Q: What does PBE0@PBE give for Pb3S2Se in I4/mmm?
A: The calculated electronic band gap is 1.1 eV.